Simulation summary

At the PET-OMat-S (machine-learned potential) level, Fe5Mn3Pt2 (space group R-3m) shows an elastic stiffness c44 of 40.10 GPa. According to PET-OMat-S (machine-learned potential), ZnGeN2 (space group R3m) has an elastic stiffness c44 of 68.91 GPa.